DFT results

Ti(cyclo[CCHCHCHCH])(CH3)2Cp adsorbed on Si/Ti-terminated C54-TiSi2(131) (axes a < b < c) by rev-vdW-DF2 (remark: an adsorbate's ring lies on the surface, and has nearly left its metal) -> shortest interfacial Ti–Si bond, adsorbate Ti to surface Si 2.98 Å, nearest-neighbour distance from adsorbate Ti to surface Ti 3.23 Å, shortest interfacial C–Ti bond, adsorbate C to surface Ti 2.09 Å, shortest interfacial H–Ti bond, adsorbate H to surface Ti 2.01 Å, maximum Ti-C bond length within the adsorbate 2.42 Å, longest C–C bond in the adsorbed species 1.44 Å